DFT results

Calculations on tetragonal HfCdGa2 [P4/mmm, no. 123] with optB88-vdW yield a near-Fermi-level density of states (DOS, window half-width ≈ 0.2 eV) of 0.333 states/eV per atom and a mean Fermi speed of 7.330 10⁵ m/s.
Calculations on SrIrGa3 [I4mm] with GGA-PBEsol (remark: without LO-TO splitting) yield a maximum zone-center phonon frequency (no LO-TO splitting) of 223 cm^-1.
With PBEsol+DMFT, we obtain for trigonal SrInFeF6 [P3m1, no. 156] (same cell size and shape as BaInFeF6) a maximum PM-phase persistent d-shell moment of 4.835 Bohr magnetons and a largest equal-time local magnetic moment of any d shell of 4.851 Bohr magnetons.
With PET-MAD-S 1.6 (machine-learned potential), we obtain for Ga3AlP2Sb2 [P3m1] an E_form of -0.33 eV atom⁻¹.
Calculations on cubic RuGaGe [F-43m, no. 216] with r²SCAN yield a near-Fermi-level density of states (DOS, window half-width ≈ 0.2 eV) of 0.537 states/eV per atom, a mean Fermi speed of 7.295 10⁵ m/s, a free-carrier plasma energy averaged over all directions of 7.068 eV and a product of resistivity and electron mean free path, averaged over directions of 7.959 10⁻¹⁶ Ω m².
With HSE, we obtain for tetragonal LaRh2B2P [I4/mmm, no. 139] a lowest optical phonon frequency at Γ (imaginary shown as negative) of -91.51 cm^-1.
Calculations on rhombohedral Bi3SbSe6 [R3m, no. 160] with DD-r2SCANH+SOC (remark: doubtful: the gap is so narrow that the bands may be crossed or inverted) yield a computed smallest direct gap of 0.115 eV.
Calculations on tetragonal Cs2CdCl2Br2 [I4/mmm, no. 139] with HSE yield an E_form of -1.71 eV atom⁻¹.
With LDA, we obtain for Cd5OSe4 [I-4m2] (remark: doubtful: it includes the strain energy of another functional's geometry) an E_form of -0.61 eV atom⁻¹.
Calculations on Ag3BiS4 [I-42m] with HSE (remark: doubtful) yield a computed smallest direct gap of 0.242 eV.
Calculations on trigonal BaMgO2 [P3121, no. 152] with SevenNet-0 (machine-learned potential) yield a V/N of 17.7 Å^3/atom.
Calculations on ScPdAg [I4mm] (on the lattice of ScAuAg) with GGA-PBEsol yield an intrinsic resistivity at 300 K of 16.6 uOhm cm.